rev-vdW-DF2 with spin-orbit coupling gives 4-layer WS2 with AbA CaC BcB CbC stacking (stacking sequence read from the bottom up, capital letters denote anions) (remark: not checked against measurements) a difference in mean electrostatic potential at the atomic sites (layer 2 minus layer 1, counted from the bottom) of 68.5 mV, a difference in mean electrostatic potential at the atomic sites (layer 3 minus layer 2, counted from the bottom) of 60.0 mV and a difference in mean electrostatic potential at the atomic sites (layer 4 minus layer 3, counted from the bottom) of -8.4 mV. DFT (LDA) gives 5L MoS2 (AbA BcB AbA BaB AbA) (stacking sequence read from the bottom up, capital letters denote anions) (remark: not checked against measurements) a difference in mean electrostatic potential at the atomic sites (layer 2 minus layer 1, counted from the bottom) of -65.9 mV, a difference in mean electrostatic potential at the atomic sites (layer 3 minus layer 2, counted from the bottom) of 78.1 mV, a difference in mean electrostatic potential at the atomic sites (layer 4 minus layer 3, counted from the bottom) of -0.6 mV and a difference in mean electrostatic potential at the atomic sites (layer 5 minus layer 4, counted from the bottom) of -12.9 mV. HSE06 on r2SCAN+rVV10 geometries gives a 5-layer stack of WSe2 in AbA CaC BcB CbC BcB stacking (stacking sequence read from the bottom up, capital letters denote anions) (remark: not checked against measurements) a difference in mean electrostatic potential at the atomic sites (layer 2 minus layer 1, counted from the bottom) of 51.8 mV, a difference in mean electrostatic potential at the atomic sites (layer 3 minus layer 2, counted from the bottom) of 45.4 mV, a difference in mean electrostatic potential at the atomic sites (layer 4 minus layer 3, counted from the bottom) of 0.2 mV and a difference in mean electrostatic potential at the atomic sites (layer 5 minus layer 4, counted from the bottom) of -7.5 mV.